DFT-PBEsol run on BaSiO3 (barium metasilicate) [Amm2], +2% biaxial strain parallel to (001) (remark: doubtful) finished: strain energy Es = 7.526 meV per atom